First-principles data

At the BEEF-vdW level, La2ZnCd2Ga2 [Cm] (remark: doubtful: it includes the strain energy of another functional's geometry) shows a formation energy referenced to the C2/m phases of La2Zn3Ga2 and La2Cd3Ga2 of -3.386 meV atom⁻¹. According to BEEF-vdW, La2Zn2CdGa2 [C2/m] (remark: doubtful: it includes the strain energy of another functional's geometry) has a formation energy referenced to the C2/m phases of La2Zn3Ga2 and La2Cd3Ga2 of -24.39 meV atom⁻¹.